{"compound": "Pd5HfSc2", "space_group": "Pbam", "method": "DFT-r2SCAN", "interband ε_2 at 0.5 eV": 87, "interband ε_2 at 0.75 eV": 47, "interband ε_2 at 1 eV": 34, "interband ε_2 at 1.25 eV": 20, "interband ε_2 at 1.5 eV": 17, "interband ε_2 at 2 eV": 15}
{"compound": "Zn2Pt2ScLa", "space_group": "P-3m1", "method": "DFT-r2SCAN", "resistivity–mean free path product along the worst axis [×10⁻¹⁶ Ω m²]": 13.9}
{"compound": "Cu2ZrTeS2", "space_group": "C2/m", "method": "DFT-HSE06", "calculated E_g [eV]": 0.67}
{"compound": "Sn2Sr6O", "space_group": "P21/c", "method": "DFT-r2SCAN", "volume [Å³/atom]": 32.8}
{"compound": "Al8ScLa3", "space_group": "R3m", "method": "DFT-r2SCAN", "R at λ = 450 nm [%]": 60, "R at λ = 550 nm [%]": 62, "R at λ = 633 nm [%]": 60, "R at λ = 650 nm [%]": 60}
{"compound": "Ru2MnTi", "space_group": "P4/mmm", "method": "DFT-r2SCAN", "mean Bader atomic volume of titanium [Å3]": 8.9, "mean Bader atomic volume of manganese [Å3]": 10.6, "mean Bader atomic volume of ruthenium [Å3]": 18.1}
{"compound": "IrRh2O6", "space_group": "P42/mnm", "method": "DFT-r2SCAN", "mean Bader atomic volume of rhodium [Å3]": 10.9, "mean Bader atomic volume of iridium [Å3]": 11.5, "mean Bader atomic volume of oxygen [Å3]": 10.1}
{"compound": "Y2HfO5", "space_group": "P21/c", "method": "DFT-r2SCAN", "energy separation ΔE to the next valence band [eV]": 0.00}
{"compound": "PuTlCsSe3", "space_group": "P21/m", "method": "r2SCAN+rVV10", "max. atomic-sphere spin moment m_s [μB]": 4.21}
{"compound": "CrYF5", "space_group": "P21/c", "method": "r2SCAN+U", "elastic tensor component C44 [GPa]": 11.5, "elastic tensor component C55 [GPa]": 11.9, "elastic tensor component C66 [GPa]": 41.7, "elastic tensor component C15 [GPa]": -4.6, "elastic tensor component C25 [GPa]": 2.6, "elastic tensor component C35 [GPa]": -15.6}
{"compound": "NpAgRbSe3", "space_group": "Cmcm", "method": "r2SCAN+rVV10", "valence-band separation E_v1 − E_v2 within the VBM spin channel [eV]": 0.02}
{"compound": "Gd4O4Se3", "space_group": "Amm2", "method": "r2SCAN shifted to the HSE06 gap", "a-axis refractive index at 589 nm": 4.72, "index of refraction for b-polarized light (589 nm)": 2.45, "real part of the refractive index for E ∥ c at 589 nm": 2.34}
{"compound": "Ga4Pt3Sr2Ge", "space_group": "P-4m2", "method": "DFT-r2SCAN", "N(E_F) with SOC [per eV per atom]": 0.43}
{"compound": "IrRuCaC2", "space_group": "I-4m2", "method": "DFT-r2SCAN", "nearest-neighbour Ir–C distance [angstrom]": 2.08, "nearest-neighbour Ru–C distance [angstrom]": 2.08, "nearest-neighbour Ca–C distance [angstrom]": 3.12}
{"compound": "NpPbLi2S4", "space_group": "P2/m", "method": "r2SCAN shifted to the HSE06 gap", "principal refractive index at 589 nm (axis close to the bc-plane normal)": 2.66, "index of refraction for b-polarized light (589 nm)": 2.82, "589 nm refractive index for polarization 5° off the c-axis": 2.91}
{"compound": "Ca2PdCuN", "space_group": "P4/mmm", "method": "DFT-r2SCAN", "bulk modulus B_0 [GPa]": 81}